- hydroxylated α-cristobalite SiO2(101) (single silanols, 4.9 OH/nm²), band of the Si-O stretch of OH bonded to Si (mixed with the motion of the slab's own bonds; the higher in wavenumber of 2 such; 2 modes per cell) at the reacting site after the step O-SiMe3* + SiH2Cl2 → O-SiH2Cl* + SiMe3Cl (earlier: SiMe3(NMe2) binds at O-H and loses NMe2 as HNMe2), A_cell = 1.6 nm²: PBEsol (remark: not checked against measurements; the product may have lower forms; rough, from few k-points) IR intensity per cell summed over both in-plane directions 67 km/mol
- bare Si(100), with buckled dimers (p(2×2)), band of the C-H stretch of CH3 bonded to N (mixed with the antisymmetric C-H stretch of CH3 bonded to N; the higher in wavenumber of 2 such; one mode per cell) at the reacting site after the step HfCp(NMe2)3 → Hf(C5H5)(NMe2)2* + NMe2*, 1.2 nm² cell: PBEsol (remark: not checked against measurements; the product may have lower forms; rough, from few k-points) IR intensity per cell summed over both in-plane directions 71 km/mol
- (0001) face of beta-Si3N4 carrying 6.0 NH2 sites and 6.0 NH sites per nm², band of the antisymmetric Hf-N stretch of NH2 bonded to Hf (2 modes per cell) at the reacting site before the step N-H* + N-Hf(NH2)3* → (N)2Hf(NH2)2* + NH3 (earlier: HfCl4 binds at N-H and loses Cl as HCl, then NH3 replaces the grafted group's Cl with NH2, releasing HCl (three times)), A_cell = 1.5 nm²: r2SCAN+rVV10 (remark: not checked against measurements; less sure, as it couples to atoms that were held) IR intensity per cell with the field normal to the surface 6.3 km/mol
- otherwise H-covered Ge(001)-2×1, with its top layer of Si, band of the Si-H stretch of SiH2 bonded to two Ge (the lower in wavenumber of 2 such; one mode per cell) at the reacting site before the step Cl* + H* → HCl(g) (with both atoms from the first of two neighbouring top atoms that aren't dimerised (SiH-Cl and SiH-H); each site atom also has an outer H), A_cell = 2.6 nm²: r2SCAN+rVV10 (remark: not checked against measurements) IR intensity per cell with the field normal to the surface 4.2 km/mol
- bare Ir(111) surface, band of the antisymmetric C-H stretch of CH3 bonded to Si (6 modes per cell) at the reacting site before the step Cl* + SiMe3* → SiMe3Cl (earlier: SiMe3Cl dissociates at its bond to Cl), A_cell = 1.0 nm²: r2SCAN+rVV10 (remark: not checked against measurements) IR intensity per cell with the field normal to the surface 29 km/mol
- amorphous InGaZnO4 with a surface OH density of 6.9 nm⁻², band of the symmetric C-H stretch of CH3 bonded to C (one mode per cell) at the reacting site before the step O-H* + O-ZnEt* → (O)2Zn* + C2H6 (earlier: ZnEt2 binds at O-H and loses Et as C2H6), A_cell = 1.2 nm²: rev-vdW-DF2 (remark: not checked against measurements; one small patch, and a learned potential made the glass) IR intensity per cell with the field normal to the surface 7.3 km/mol
- bare Mo(110) surface, band of the umbrella of CH3 bonded to Mo and Si (mixed with the antisymmetric deformation of CH3 bonded to Mo and Si; 3 modes per cell) at the reacting site after the step SiHMe3 → SiMe3* + H*, A_cell = 1.1 nm²: PBEsol (remark: not checked against measurements; the product may have lower forms) IR intensity per cell with the field normal to the surface 4.5 km/mol
- bare Ru(0001) surface, band of the C-H stretch of CH bonded to two C and two Ru (one mode per cell) at the reacting site after the step RuCp2 → Ru(C5H5)* + C5H5*, A_cell = 1.0 nm²: rev-vdW-DF2 (remark: not checked against measurements; the product may have lower forms) IR intensity per cell with the field normal to the surface 0.0 km/mol
- hydroxyl-covered (0001) face of alpha-Al2O3 with 15.3 bridged OH groups/nm², band of the symmetric Si-C stretch of CH3 bonded to Si (one mode per cell) at the reacting site after the step O-H* + SiMe2(NMe2)2 → O-SiMe2(NMe2)* + HNMe2, A_cell = 1.4 nm²: r2SCAN+rVV10 (remark: not checked against measurements; the product may have lower forms) IR intensity per cell with the field normal to the surface 0.1 km/mol
- Si0.5Ge0.5(100)-(2×1), with one H on each dimer atom, band of the Ge-H stretch of GeH bonded to Ge and two Si (one mode per cell) at the reacting site before the step Si-H* + Hf(NEtMe)4 → Si-Hf(NEtMe)3* + HNEtMe, 1.2 nm² cell: r2SCAN+rVV10 (remark: not checked against measurements; one random arrangement of the alloy) IR intensity per cell with the field normal to the surface 16 km/mol
- hydroxylated m-HfO2(-111) surface (OH coverage: 2.3 nm⁻² terminal, 2.3 nm⁻² bridging), band of the antisymmetric Ga-C stretch of CH2 bonded to C and Ga (one mode per cell) at the reacting site after the step O-H* + GaEt3 → O-GaEt2* + C2H6, A_cell = 1.3 nm²: PBEsol (remark: not checked against measurements; the product may have lower forms) IR intensity per cell with the field normal to the surface 2.2 km/mol